Computed values

* Pd$_3$Ge$_4$(11$\bar{2}$0) surface (R$\bar{3}$m), 3.9 Å film: HSE06 (remark: doubtful: it includes the strain energy of another functional's geometry) surface energy 0.89 J/m2
* Mo2VO6 (P42/mnm), neutral O vacancy (site 1 of 2), 36-atom cell: r2SCAN mean outward shift of the defect site's first shell of neighbours -0.095 Å, largest shift of a host atom 0.140 Å